Simulation summary

[r2SCAN meta-GGA] non-crystalline In–Ga–Zn oxide with [In]:[Ga]:[Zn] = 2:2:1, Zn atom (bonded to 4 O; 3.14 Å from the defect) at interstitial H (charge -1; as a hydroxyl; nearest metals In at 2.6 Å, In at 2.6 Å, In at 2.8 Å, Zn at 3.1 Å and In at 3.2 Å) (remark: such values missed their lab check; a learned potential made the glass; metals trap two of the electrons, and in HSE06 such forms are almost never as stable as charge +1; includes a lasting rearrangement of the glass): nuclear quadrupole coupling constant C_Q of ⁶⁷Zn = -29.3 MHz, electric-field-gradient (EFG) asymmetry η = 0.58
[ωB97M-V/C-PCM//B3LYP-D4] the aqueous cleavage of the Si-Si bond of Si(SiH3)(OH)2-SiH3 (a cluster model of silicon) by water (helped by H3PO4), 3 further explicit waters, etchant at 1 mol/L, direct path with no adduct (remark: this method missed its lab check): ΔG of the reactant complex vs. separated reactants (25 °C) = 14.5 kJ mol⁻¹, free energy of the first transition state (Si–O bond formation, Si–Si bond breaking and hydrogen transfer) with respect to the isolated reactants at 25 °C = 97.1 kJ mol⁻¹, ΔG(separated reactants → intermediate) at 25 °C, with the bond cleaved and a new substituent on the central atom = 89.3 kJ mol⁻¹, ΔG‡ of TS2 (3 H transfers) measured from the separated reactants at 25 °C = 100.7 kJ mol⁻¹, product-complex free energy at 25 °C, referenced to the free reactants = -102.1 kJ mol⁻¹
[HSE06 on r2SCAN geometries] non-crystalline In–Ga–Zn oxide with [In]:[Ga]:[Zn] = 2:1:2, In atom (neighbours O at 2.04, 2.13, 2.14, 2.17 and 2.33 Å; nearest metal Ga at 3.22 Å; 5.02 Å from the defect) at an O vacancy (charge +1; the missing O was bonded to 1 In and 2 Ga; nearest metals Ga at 1.7 Å, Ga at 1.9 Å, In at 2.6 Å, Ga at 3.1 Å and Zn at 3.4 Å) (remark: not checked against measurements; a learned potential made the glass; this method's Ga and In couplings were 30 to 70% too small in two measured radicals; the isotropic part lacks core polarization; this form is never the stable one in HSE06): ¹¹⁵In Fermi contact hyperfine coupling = 56.8 MHz, ¹¹⁵In A-tensor principal value (smallest by absolute value) = 53.4 MHz, ¹¹⁵In hyperfine coupling tensor principal component (intermediate in magnitude) = 53.4 MHz, principal value of A(¹¹⁵In) with the largest magnitude = 63.5 MHz
[CCSD(T) with measured sublimation enthalpies and rev-vdW-DF2's formation energy of the solid] gas-to-solid reaction forming one NbSi2(s) from NbCl5(g) and 9/2 SiH3CH3(g), with 5/2 SiCl2(g), 27/4 H2(g) and 9/2 CH3(g) as by-products: enthalpy change of the reaction at 298 K = 9.55 eV